Computed values

r²SCAN+rVV10 gives HfO₂ (001) [Pbca] on top of cubic Bi₄Si₃O₁₂ (100) a work of separation (WoS) of 1.24 J/m^2, a d_min (film–substrate) of 2.04 Å and an interfacial dipole of 0.75 eV.
r²SCAN+rVV10 predicts that cubic SrN₂O₆ (110) on top of tetragonal Ga₂Te₅ (101) has a work of separation (WoS) of 0.18 J/m^2, a d_min (film–substrate) of 2.17 Å and an interfacial dipole of -0.46 eV.
r²SCAN with HSE06 band edges gives HfGe/BP (110) (remark: this method failed its lab check) an electron Schottky barrier of 1.30 eV and a hole Schottky barrier of 0.64 eV.
r²SCAN+rVV10 gives rhombohedral CrCl₃ (0001) on top of tetragonal AlInP₂ (100) [zincblende (110)] a work of separation (WoS) of 0.21 J/m^2, a d_min (film–substrate) of 3.56 Å and an interfacial dipole of -0.04 eV.
r²SCAN with hybrid band edges gives an a-Nb₂O₅/1L-WS₂ gate stack (remark: a learned potential made the glass; this method failed its lab check) a ΔE_c (Nb₂O₅ minus WS₂) of -0.037 eV and a ΔE_v (barrier for holes from WS₂ into Nb₂O₅) of 3.216 eV.
r²SCAN with HSE06 band edges gives the crystalline NbTiC₂/a-HfO₂ interface, interfacial oxygen 4.5 nm⁻² (remark: a learned potential made the glass; doubtful) a hole Schottky barrier of 4.123 eV.
r²SCAN+rVV10 predicts that Fm-3m BaO(100) on Pm-3m CsAu(100) has a work of separation (WoS) of 0.32 J/m^2, a d_min (film–substrate) of 2.82 Å and an interfacial dipole of -1.13 eV.
DFT (r2SCAN) gives Ta/BP (110) a specific interface energy γ_i of 0.56 J/m^2.
r²SCAN+rVV10 gives MAX-phase Ti₂GaN (101̄0) on top of rhombohedral BaSiF₆ (112̄0) a d_min (film–substrate) of 2.15 Å and an interfacial dipole of 0.73 eV.
r²SCAN+rVV10 gives C15 PrMg₂ (110) on top of cubic CdSe (110) (remark: this method failed a lab check: work of separation) a work of separation (WoS) of 1.70 J/m^2.
r²SCAN+rVV10 with HSE06 band edges predicts that 1L-arsenene/In (101) (remark: this method failed a lab check: a barrier's change between two contacts, against spectra) has an electron Schottky barrier of 0.547 eV and a hole Schottky barrier of 1.558 eV.
DFT (r2SCAN) gives an interstitial bromine impurity at the film-substrate interface of GaP on Si(001) (1.69×10¹⁴ per cm²) an E_rel of an interstitial in bulk Si vs. the main interface site of 0.28 eV, an energy of the interstitial configuration at the interface, measured from the primary interface site of 0.00 eV and an energy of an interstitial in bulk GaP relative to the main interface site of 0.40 eV.
r²SCAN with hybrid band edges gives an a-Al₂Mg₂O₅/GaN gate stack (remark: a learned potential made the glass) a ΔE_v (barrier for holes from GaN into Al₂Mg₂O₅) of 1.555 eV.
r²SCAN+rVV10 predicts that cementite-type Cr₃C (010) on top of orthorhombic IrSi (011) has a work of separation (WoS) of 4.77 J/m^2, a d_min (film–substrate) of 2.22 Å and a contact potential difference Φ(Cr₃C) − Φ(IrSi) of -0.18 eV.
DFT (r2SCAN) predicts that Pd in place of W at the interface of WSi2(110) on Si(111) (0.49×10¹⁴ per cm²) (remark: another sort of site lies lower; the contact is strongly strained; an idealized interface; this method failed its lab check) has an energy of segregation to the interface from within WSi₂ of -1.20 eV.
r²SCAN+rVV10 gives orthorhombic SrNbO₃ (100) on top of perovskite GdScO₃ (001) (remark: this method failed a lab check: work of separation) a work of separation (WoS) of 3.14 J/m^2.
r²SCAN+rVV10 with dielectric-dependent hybrid r²SCAN band edges predicts that the cubic ZnS (110)/tetragonal Ga₂AsP (100) [zincblende (110)] heterointerface (remark: not checked against measurements) has a valence-band edge of ZnS above that of Ga₂AsP of -1.59 eV and a conduction-band edge of ZnS above that of Ga₂AsP of 0.53 eV.
r²SCAN+rVV10 predicts that Ru(0001) on RuO2(100) (rutile structure) has an interfacial cleavage energy of 2.92 J/m^2, a min(W_sep, 2γ_metal) of 2.92 J/m^2, a Young–Dupré contact angle of 96 degrees and a separation between the metal and substrate slabs of 1.57 Å.
r²SCAN+rVV10 with HSE06 band edges gives W(110) on TeO2(101) (paratellurite structure) an electron Schottky barrier of 1.84 eV.
DFT (r2SCAN) predicts that crystalline TiWN2 on amorphous HfO2 (remark: a learned potential made the glass) has a vacuum WF of the gate electrode with the dielectric removed of 3.157 eV and an unrelaxed work of adhesion of 2.355 J/m^2.
r²SCAN+rVV10 gives Im-3m W(110) on 4H SiC(10-10) (remark: this method failed a lab check: work of separation) a work of separation (WoS) of 4.01 J/m^2.
r²SCAN+rVV10 gives rhombohedral LiPb (101̄1) on top of tetragonal MgF₂ (100) a d_min (film–substrate) of 1.86 Å and an interfacial dipole of -0.53 eV.
r²SCAN with HSE06 band edges gives MoB/SiGe (110) (remark: this method failed its lab check) an electron Schottky barrier of 0.48 eV and a hole Schottky barrier of 0.55 eV.
r²SCAN+rVV10 predicts that P63/mmc Pr(0001) on I41/amd BaCu2O2(100) (remark: this method failed a lab check: work of separation) has a work of separation (WoS) of 1.47 J/m^2.